DFT results

alpha-HgS, -2.25% biaxial strain in the (10-10) plane; PBE+D3(BJ); lattice constant c: 9.297 Å; density: 8.318 g/cm³; mean distance to the nearest neighbour: 2.411 Å; shortest distance from S to its first shell of neighbours: 2.407 Å; longest distance from S to its first shell of neighbours: 2.416 Å; strain normal to the (10-10) plane: 2.060 %; vs experiment: unstrained HgS (alpha, P3121): density = 8.1 g/cm³ (298 K); unstrained HgS (α, cinnabar, P3121): a = 4.149, c = 9.495 Å